First-principles data

[HSE06] La2ZnPtO6 (R-3) (remark: doubtful: it includes the strain energy of another functional's geometry): energy relative to the P21/c structure = 19.53 meV/atom
[vdW-DF2] 1T-platinum(IV) selenide (remark: doubtful: it includes the strain energy of another functional's geometry): energy relative to the P21/c structure = -112.9 meV/atom